Calculations on Ca1 Lu4 Na1 O8 Tl1 (space group P2/c, No. 13) with DFT-r2SCAN yield a volume of 15.6 Å³ per atom.
Calculations on Na2NiAl10O17 (space group R-3m) with DFT-r2SCAN yield a volume of 10.2 Å³ per atom.